DFT results

Compound; Space group; Case; Method; Remark; Result
V2CrMn; P4/mmm; -; DFT-r2SCAN; -; "Curie transition temperature 1990 K; mean-field transition temperature T_MF 2830 K; Curie–Weiss temperature -6300 K; magnon bandwidth 891 meV; spin-wave stiffness 7510 meV Å²; exchange stiffness 39 pJ/m"
hexagonal Laves phase ZrV2; -; -; r2SCAN + spin-orbit coupling; -; "orbital moment of Zr for c-axis magnetisation 0.003 μB; orbital moment of Zr for a-axis magnetisation 0.002 μB"
O3-NaRhO2; -; Ca(Na), optimal growth conditions for forming the defect; r2SCAN with HSE06 band edges; further charges may be stable; formation energy in the +1 charge state with the Fermi level at the valence band maximum -0.82 eV
CrCu5Ga2; P4/mmm; -; r2SCAN + spin-orbit coupling; -; "orbital moment of Cr for a-axis magnetisation -0.013 μB; orbital moment of Cr for c-axis magnetisation -0.011 μB"